Simulation summary

When a V(Ga)× center in orthorhombic gallium monoxide (Pbca) is calculated with r²SCAN with the RPA's correction, the RPA-corrected E_f(V_Ga) is 5.95 eV.